Calculated properties

| Formula | Symmetry | System | Method | Remark | Result |
|---|---|---|---|---|---|
| SnHgSe₂ | Cm | - | PBE+D3(BJ) | - | length of lattice vector a 11.74 Å; b-axis lattice constant 4.118 Å; c-axis lattice parameter 4.634 Å; density ρ 7.533 g/cm3; average distance from each atom to its closest neighbor 2.664 Å; lattice parameter β (conventional cell) 110.1 ° |
| nickel | - | (111) facet, film 8.0 angstroms in thickness | LDA | - | density of electronic states g(E) within roughly 0.2 eV on either side of the Fermi level 1.780 states/eV per atom; DOS spin polarization near EF -81.55 %; highest spin magnetic moment among all atomic sites 0.674 μB |
| Pt4S4Se3Te | P1 | - | LAK | - | density of electronic states g(E) within roughly 0.4 eV on either side of the Fermi level 0.125 states/eV per atom |
| In₂SeS | Pm | two-dimensional (2D) nanosheet, number of layers: 1 | PBE+D3(BJ) | doubtful | directional harmonic mean hole mass ⟨1/mh*⟩⁻¹ 3.999 m_e |